compound  space group  case  theory  computed widest band gap in the vicinity of the Fermi level [eV]  computed E_gap (HOMO-LUMO) [eV]  expt.
copper aluminum ditelluride  I-42d, #122  Ag-for-Al substitution (AgAl), doped with 25% silver  DFT (PBEsol)  0.815  0.000  undoped CuAlTe2 (I-42d): band gap = 2.06 eV
HP2-SiS2  P21/c  Au substituting for Si (site 3 of 3), 1 in 12  DFT-LDA  2.259  0.112  -
thortveitite-type scandium pyrogermanate  C2/m, #12  Nb-for-Ge substitution (NbGe), substitution level 1/6  DFT (PBEsol)  3.820  0.039  -
RbBrF2  R-3m, #166  Cs-for-Rb substitution (CsRb), doped with 12.5% cesium  HSE06 hybrid DFT  4.664  4.664  -